Compound; Symmetry; System; Method; Remark; Antisite concentration at 1000 K from a DFT-scaled cluster expansion of a machine-learned potential [%]; Chemical ordering energy from a cluster expansion fitted to a machine-learning potential and rescaled to DFT [meV per atom]
Li2PdPtH2; Pmmm; pair: Pd Pt; PET-MAD, in a cluster expansion on structures that the potential relaxed and DFT didn't; not scaled to DFT; 50; 1